* otherwise H-covered Al0.25Ga0.75N(0001), reaction NH3(g) + CH3* → NH2* + CH4(g) (exchange with a surface group; the molecule's H atom bonds to the surface group's C atom, and the rest of the molecule stays on the surface) at a surface Ga atom, H on three top atoms in four, a neighbouring Ga bears H, 1.04 nm² cell: transition-state theory on ωB97M-V//r2SCAN+rVV10 (remark: not checked against measurements; one random arrangement of the alloy) log10 of the rate of crossing the barrier in s⁻¹ (from the gas at 1 Torr, per free site, 700 °C) 3.7, log10 of the rate of crossing the barrier in s⁻¹ (from the gas at 1 Torr, per free site, 900 °C) 3.4, log10 of the rate of crossing the barrier in s⁻¹ (from the gas at 1 Torr, per free site, 1100 °C) 3.3, log10 of the rate constant of crossing the barrier in s⁻¹ (from the adsorbed state, 700 °C) 4.7, log10 of the rate constant of crossing the barrier in s⁻¹ (from the adsorbed state, 900 °C) 6.2, log10 of the rate constant of crossing the barrier in s⁻¹ (from the adsorbed state, 1100 °C) 7.2
* amorphous InGaZnO4 generated with a cooling rate of 3 K/ps, Zn atom (bonded to 4 O; 3.19 Å from the defect) at interstitial H (charge +1; as a hydroxyl; nearest metals Ga at 2.3 Å, In at 2.5 Å, In at 2.8 Å, In at 3.1 Å and Zn at 3.2 Å): r²SCAN (remark: not checked against measurements; a learned potential made the glass; without the cell's charged background, about 0.2 eV higher per unit of positive charge; with the core hole its sign may differ) initial-state Zn 1s binding-energy shift (relative to its element's mean in the defect-free film) 0.38 eV, initial-state Zn 1s binding-energy shift (relative to the same atom without the defect) 0.02 eV
* 3-atom copper nucleus on the clean distorted cubic TaN(100) surface, lowest heaped or upright form: PBEsol (remark: a soft, vacancy-free slab, unlike the real crystal) shortest Cu-Cu distance within the cluster 2.27 Å, shortest distance to a surface N atom 1.88 Å, net Bader charge on the cluster -0.09 e, net Hirshfeld spin moment on the cluster 0.0 μB, adhesion energy against the free cluster frozen in this shape (positive if bound) 4.38 eV
* the reactant complex of the gas-phase reaction HfCl4 + Si(NH2)4 → Hf(NHSi(NH2)3)Cl3 + HCl, singlet; second reactant: a molecular model of an amino group; surface modeled: silicon nitride: r2SCAN-D4//ωB97X-D3(BJ) (remark: not checked against measurements) enthalpy at 298 K relative to the separated reactants -148.2 kJ/mol
* gaseous silicon tetrabromide (SiBr4), Br atom (bonded to Si; one of 4 alike), isolated molecule: r2SCAN ΔSCF on r2SCAN+rVV10 geometries core-level Br 3d5/2 binding energy (from the vacuum level, calibrated to one measured line) 76.54 eV, core-level Br 3d5/2 binding-energy shift (relative to Br bonded to H in gaseous HBr) -0.82 eV, initial-state part of the Br 3d5/2 shift (relative to Br bonded to H in gaseous HBr) 0.29 eV, final-state (screening) part of the Br 3d5/2 shift (relative to Br bonded to H in gaseous HBr) -1.11 eV
* amorphous HfO2 with 6.7 F per nm², reaction Hf* + 4 F* + 4 Ga(NMe2)3(g) → Hf vacancy + Hf(NMe2)4(g) + 4 GaF(NMe2)2(g) at a top Hf atom (originally bonded to 5 F and 1 O), 1.19 nm² cell: ωB97M-V//r2SCAN+rVV10 (remark: r2SCAN+rVV10 missed its lab check on which materials etch; one patch of a glass that a learned potential made; the surface is metastable, as it has a lower form) overall reaction energy per atom removed 6.41 eV
* reaction Ru(C2H5)(Cp)* → Ru(C2H5)* + (Cp)* on Ru(10-15): RPBE//rev-vdW-DF2 activation barrier from the adsorbed reactant 0.22 eV
* aqueous-phase complexation reaction Ge(C2H4NO2)(OH)3(H2O) + C2H5NO2 ⇌ Ge(C2H4NO2)2(OH)2 + 2 H2O, ligand, in any protonation state: glycinate: r2SCAN-D4/SMD//B3LYP-D4 with 12 explicit outer waters (remark: not checked against measurements, and ωB97M-V/SMD's mean absolute error on binding constants is 1.8 log units) log10 of the equilibrium constant at 25 °C 2.2
* diamond cubic elemental silicon, defect pair of a Zn substitutional and interstitial Cu, charge +1, spin 1, about C3v symmetry, nucleus: Si with 4 Si at 2.35 to 2.38 Å and 1 Cu at 2.55 Å, 2.35 Å from the atom with the most spin, mean of 3 alike: r2SCAN on HSE06 geometries (remark: the ground state is unsure; probably depends on the cell's size) net spin on the atom (in its Voronoi cell) 0.009 electrons
* non-crystalline In-Ga oxide of metal composition In:Ga = 1:1, Ga atom (bonded to 4 O; 3.60 Å from the defect) at an O vacancy holding one H (charge +1; as H on metal; the missing O was bonded to 2 In and 1 Ga; nearest metals Ga at 1.7 Å, In at 2.1 Å, In at 2.8 Å, Ga at 3.1 Å and Ga at 3.2 Å): r²SCAN (remark: not checked against measurements; a learned potential made the glass; without the cell's charged background, about 0.2 eV higher per unit of positive charge; with the core hole its sign may differ) initial-state Ga 1s binding-energy shift (relative to its element's mean in the defect-free film) -0.01 eV, initial-state Ga 1s binding-energy shift (relative to the same atom without the defect) 0.03 eV
* gaseous Ni(tmeda)Cl2, tmeda: tetramethylethylenediamine: ωB97X-D3(BJ) dipole moment 8.09 D
* elementary step AlI2* + CuCl* → AlClI2* + Cu* on Al-terminated θ-CuAl2(001): r2SCAN+rVV10//rev-vdW-DF2 (remark: this method puts whole depositions too far uphill; the surface itself rearranges) reaction energy (each species adsorbed separately) -0.06 eV